Computed values

Compound & experimental value & Theory & m$_e$* [mₑ] \\
\hline
rhombohedral bismuth triiodide & - & r2SCAN+D4 & 0.93 \\
herzenbergite (tin monosulfide) & electron mass 0.45 m_e (orthorhombic, density-of-states) & r2SCAN+rVV10 & 0.26 \\